Calculated properties

DFT (PBEsol) gives NiCuRu₂ (Pmmm) a formation energy per atom of 0.28 eV per atom. DFT (PBE) gives ScInO₃ (P3m1) a formation energy per atom of -2.43 eV per atom. DFT (PBEsol) predicts that AlLaO₃ (P2₁/m) has a formation energy per atom of -3.34 eV per atom. Experimentally, La2Al2O6 (R-3c) has a formation enthalpy of -3588 kJ/mol (298 K). DFT (PBEsol) gives Zr₂CoNaCl₁₁ (C2/m) (remark: doubtful: it includes the strain energy of another functional's geometry) a formation energy per atom of -1.52 eV per atom. DFT (PBE) gives Cr₄Sc₂Si₅ (Ibam) a formation energy per atom of -0.54 eV per atom. DFT (LDA) gives PbSi₃C₂Ge₂ (P3m1) a formation energy per atom of 0.20 eV per atom. DFT (r2SCAN) predicts that cubic WO₃ (remark: doubtful: it includes the strain energy of another functional's geometry) has a formation energy per atom of -2.22 eV per atom. In the lab, WO3 (Pm-3m) shows a formation enthalpy of -843 kJ/mol (ReO3 type). DFT (LDA) predicts that VMo2CrN4 (P-3m1) has a formation energy per atom of -1.03 eV per atom. PET-OMat-S (machine-learned potential) gives Pb₂Ga₂ZrSr (Amm2) a formation energy per atom of -0.24 eV per atom. DFT (PBE) gives In₁₆CoFe₂Y₄ (P4/mmm) a formation energy per atom of -0.23 eV per atom. DFT (r2SCAN) predicts that Sn₃SiO₈ (Cmmm) (remark: doubtful: it includes the strain energy of another functional's geometry) has a formation energy per atom of -2.12 eV per atom. MACE-MPA-0 (machine-learned potential) predicts that ZrHf2C2N (P3m1) has a formation energy per atom of -1.30 eV per atom.